DFT (PBE) gives HfWO5 (Pm) a mean distance from the Hf site to its 5 nearest neighbours of 2.069 Å.